Calculated properties

At the r²SCAN0 level, a free-standing 2D crystal of MnBr2 shows an ionisation energy of 8.05 eV. At the PBE+SOC level, a sheet of Hf3S5Te shows an ionisation energy of 5.02 eV.